Calculated properties

monoclinic gallium oxide, C_O–Zn_Ga center, charge 0, spin 1/2, on the Ga site with 4 O at a mean 1.84 Å and the O site with 3 Ga at a mean 1.87 Å, about C1 symmetry, nucleus: Ga with 4 O at 1.80 to 2.00 Å, 2.8 Å from the atom with the most spin by r²SCAN on HSE06 geometries => CQ(⁶⁹Ga) 48.1 MHz, integrated spin magnetization in the atom's Voronoi volume 0.013 electrons
hexagonal gallium nitride, Al_Ga–Cd_Ga center, charge 0, spin 1/2, about Cs symmetry, nucleus: Ga with 4 N at 1.94 to 1.95 Å, 1.95 Å from the atom with the most spin by HSE06 => CQ(⁶⁹Ga) 13.9 MHz, nuclear quadrupole coupling asymmetry η 0.07, integrated spin magnetization in the atom's Voronoi volume -0.004 electrons, integrated s spin density inside the atomic PAW sphere -0.005 electrons, l = 1 component of the spin population in the atom's PAW sphere -0.009 electrons, d contribution to the site's PAW-sphere spin magnetisation 0.009 electrons